crystal; system; theory; remark; result
bare Ru(0001); "surface Ru atom (bonded to 9 Ru, and to Ni of the adsorbate; level with the adsorbate-free surface's top heavy atom) beside the adsorbed product of the step Ni(CO)4 → Ni(CO)3* + CO*, coverage 0.99 per nm²"; PBEsol ΔSCF on r2SCAN+rVV10 geometries; "its lab check passed, but had no case like this; the product may have lower forms"; "Ru 3d5/2 BE (vs. E_F, one-point calibration to experiment) 279.79 eV; Ru 3d5/2 CLS relative to the substrate component -0.21 eV"
clean RuAl(110); "surface Ru atom (bonded to H, 6 Al and 4 Ru; level with the adsorbate-free surface's top heavy atom; one of 2 alike) beside reacted GeH4 (split into GeH2 (on Ru) and 2 × H (on Ru)), coverage = 1.00/nm2"; RPBE ΔSCF on r2SCAN+rVV10 geometries; "its lab check passed, but had no case like this; its calibration, in a metal, may not carry over; other products may be lower"; Ru 3d5/2 BE (vs. E_F, one-point calibration to experiment) 278.68 eV